First-principles data

non-crystalline Sb₆₀Ge₁₀Se₃₀ | r2SCAN with HSE06's shift (remark: a learned potential made the glass) | real part of the refractive index at 1550 nm 5.163
non-crystalline 34.1In₂O₃-48.5SnO₂-17.4Al₂O₃ (mol%) | r2SCAN+rVV10 (remark: a learned potential made the glass) | mass per unit volume 6.118 g/cc | Young's modulus of elasticity 116 GPa | average number of nearest neighbors per cation 5.48 | average bond length d_avg 2.060 Å | formation energy -2.08 eV/atom
non-crystalline Hf₀.₄₂La₀.₃Al₀.₂₈O₁.₃₇₄N₀.₂₂₄ | r2SCAN+rVV10 (remark: a learned potential made the glass) | mass per unit volume 6.931 g/cc | Young's modulus of elasticity 113 GPa | average number of nearest neighbors per cation 5.81 | average bond length d_avg 2.200 Å | formation energy -3.31 eV/atom
non-crystalline 52HfO₂-18Ta₂O₅-15.3Nb₂O₅-14.7ZrO₂ (mol%) | r2SCAN meta-GGA (remark: a learned potential made the glass) | ε(0) 19.5
non-crystalline 37.9Nb₂O₅-62.1HfO₂ (mol%) | r2SCAN+rVV10 (remark: a learned potential made the glass) | mass per unit volume 6.228 g/cc | Young's modulus of elasticity 95.8 GPa | average number of nearest neighbors per cation 5.98 | average bond length d_avg 2.039 Å | formation energy -3.20 eV/atom
amorphous Hf81Al19 oxide | r2SCAN with HSE06's shift (remark: a learned potential made the glass) | theoretical Tauc bandgap Eg 5.47 eV | real part of the refractive index at 633 nm 2.049
non-crystalline 34.6SnO₂-33.5SiO₂-11.7In₂O₃-20.1ZnO (mol%) | r2SCAN with HSE06's shift (remark: a learned potential made the glass) | theoretical Tauc bandgap Eg 2.96 eV | real part of the refractive index at 633 nm 1.867
glassy Zr0.67Si0.33O1.41N0.4 | r2SCAN+rVV10 (remark: a learned potential made the glass) | mass per unit volume 4.598 g/cc | Young's modulus of elasticity 124 GPa | average number of nearest neighbors per cation 5.45 | average bond length d_avg 2.028 Å | formation energy -2.94 eV/atom
non-crystalline 68GeO₂-32ZnO (mol%) | r2SCAN+rVV10 (remark: a learned potential made the glass) | mass per unit volume 4.532 g/cc | Young's modulus of elasticity 66.5 GPa | average number of nearest neighbors per cation 4.29 | average bond length d_avg 1.846 Å | formation energy -1.69 eV/atom
non-crystalline Ge₂₈Sb₁₈Se₅₄ | r2SCAN with HSE06's shift (remark: a learned potential made the glass; this method failed a lab check: Tauc gap, between like materials) | theoretical Tauc bandgap Eg 1.09 eV
non-crystalline Ge₁₄As₇S₅₆Se₂₃ | r2SCAN+rVV10 (remark: a learned potential made the glass) | mass per unit volume 2.969 g/cc | Young's modulus of elasticity 10.5 GPa | mean coordination number 2.35 | average bond length d_avg 2.243 Å | formation energy -0.0811 eV/atom
non-crystalline 78.6In₂O₃-21.4SiO₂ (mol%) | r2SCAN+rVV10 (remark: a learned potential made the glass) | mass per unit volume 6.350 g/cc | Young's modulus of elasticity 96.4 GPa | average number of nearest neighbors per cation 5.40 | average bond length d_avg 2.107 Å | formation energy -1.94 eV/atom